First-principles data

With r2SCAN on HSE06 geometries, we obtain for Mg on Si's site next to N on O's site in α-quartz SiO2 (space group P3221) (charge +1, spin 1, about C1 symmetry, nucleus: O with 2 Si at 1.59 to 1.63 Å, 2.79 Å from the atom with the most spin) a quadrupole coupling eQVzz/h of ¹⁷O of -5.46 MHz and a net spin on the atom (in its Voronoi cell) of 0.025 electrons.

With ωB97M-V without VV10//ωB97X-D3(BJ), we obtain for gaseous GaH(NMe2) (name: (dimethylamido)hydridogallium) (remark: not checked against measurements) a mean static electronic polarizability of 10.8 Å³.

Calculations on dissociative electron attachment to gas-phase ReO$_3$(OH) forming OH⁻ and ReO$_3$ with CCSD(T)//ωB97X-D3(BJ) (remark: not checked against measurements; some of this molecule's thresholds have a large triples correction) yield a thermochemical threshold energy at 0 K of 2.77 eV.

With RPBE on r2SCAN geometries, we obtain for Rh-for-Hf substitution in amorphous Hf$_{41}$Si$_{11}$N$_{48}$ (unweighted average over sites) (remark: not checked against measurements; a learned potential made the glass) a substitution energy (against bulk Rh and bulk Hf) of 2.11 eV.

With ωB97M-V//ωB97X-D3(BJ), we obtain for the gas-phase ion-pair formation e⁻ + PMe2(SMe) → PMe(SMe)⁺ + CH3⁻ + e⁻ (remark: not checked against measurements) a thermochemical threshold energy at 0 K of 9.89 eV.

Calculations on the reaction Ru(cymene)(chd)(g) + 43 O3(g) → Ru(s) + 16 CO2(g) + 43 O2(g) + 11 H2O(g) (chd: 1,3-cyclohexadiene, cymene: p-cymene) with rev-vdW-DF2 (remark: this method missed its lab check, putting depositions too far uphill) yield an electronic reaction energy of -144.87 eV, a reaction free energy with each gas at 1 bar (200 °C) of -162.34 eV, a reaction free energy with each gas at 1 bar (300 °C) of -166.13 eV and a reaction free energy with each gas at 1 bar (400 °C) of -169.82 eV.

With r2SCAN-D4//ωB97X-D3(BJ), we obtain for the gas-phase dissociative electron attachment e⁻ + SnCl → Sn + Cl⁻ (remark: not checked against measurements; an atom's spin-orbit lowering may be too small) a thermochemical threshold energy at 0 K of 0.39 eV.

Calculations on the reaction C4H11O3Si* + H* → C4H10 + H2O3Si* at a full inhibitor layer of butyltrihydroxysilane (bound by Si(nBu)(OH)3 + OH* → SiC4H11O3* + H2O; 3.6 per nm²) on amorphous Al2O3 with 7.2 OH per nm² (1.11 nm² cell) with rev-vdW-DF2//r2SCAN+rVV10 (remark: r2SCAN+rVV10 missed its lab check on layers' densities and losses; a higher saddle may lie on the way; one patch of a glass that a learned potential made; the slab has a lower form) yield an activation barrier of 1.90 eV.

With PBE0-D3(BJ)//ωB97X-D3(BJ), we obtain for the gas-phase dissociative ionization e⁻ + GaCl(OMe) → GaCl⁺ + OCH3 + 2 e⁻ (remark: not checked against measurements) a thermochemical threshold energy at 0 K of 11.20 eV.

With GGA-PBEsol, we obtain for the non-polar Pbcn phase of HfO$_2$ with 9.38% of the cations replaced by Zn and 4.69% of the O sites vacant for charge compensation (0 GPa, Hf$_{29}$Zn$_3$O$_{61}$ quasirandom supercell, single configuration) (remark: not checked against measurements) an energy relative to the polar Pca21 phase of 111.7 meV per formula unit.

Calculations on the dissociation of adsorbed Al(CH$_3$)ClF into adsorbed Al(CH$_3$)Cl and F on the Al/Ir-terminated IrAl(110) surface with harmonic transition-state theory on optB88-vdW//rev-vdW-DF2 (remark: the same calculation in rev-vdW-DF2 missed its lab check on barriers) yield a log10 of the forward rate constant in s⁻¹ (200 °C) of 2.8, a log10 of the forward rate constant in s⁻¹ (300 °C) of 4.8, a log10 of the forward rate constant in s⁻¹ (400 °C) of 6.2, a log10 of the backward rate constant in s⁻¹ (300 °C, per site at unit coverages) of 10.4 and a log10 of the reaction probability per collision from the gas (300 °C) of 0.0.

Calculations on electron-attachment-induced CO loss from gas-phase RhCl(CO) giving RhCl⁻ with B2GP-PLYP-D3(BJ)//ωB97X-D3(BJ) (remark: not checked against measurements; a ground state's spin is unsure) yield a thermochemical threshold energy at 0 K of 0.61 eV.

Calculations on the reaction Zn(NH3)* + 2 F* → Zn vacancy + ZnF2(NH3)(g) at a top Zn atom (originally bonded to 5 F) on (110) ZnF$_2$ surface (lateral cell area of 1.65 nm²) with r2SCAN+rVV10 (remark: not checked against measurements) yield a desorption energy of the etch product of 4.69 eV.

With r2SCAN meta-GGA, we obtain for a Si(001) substrate with a SiO$_2$ interfacial layer (IL) under HfO$_2$ (interface 2, the first interface of SiO2 with HfO2) (remark: one small model of the interface; the same calculation in HSE06 missed its lab check) a valence band offset (VBM of amorphous SiO2 less that of amorphous HfO2) of -0.23 eV and a conduction band offset (CBM of amorphous HfO2 less that of amorphous SiO2) of -1.69 eV.

Calculations on the gas-phase reaction PbI3 → PbI2 + I with PBE0-D3(BJ) yield a bond dissociation enthalpy at 298 K of 69.9 kJ/mol and a reaction entropy at 298 K and 1 bar of 121 J/(mol K).

With r2SCAN-D4//ωB97X-D3(BJ), we obtain for the gas-phase dissociative ionization e⁻ + BMe(NEtMe) → BMe + NEtMe⁺ (rearranged) + 2 e⁻ (remark: not checked against measurements) a thermochemical threshold energy at 0 K of 9.67 eV.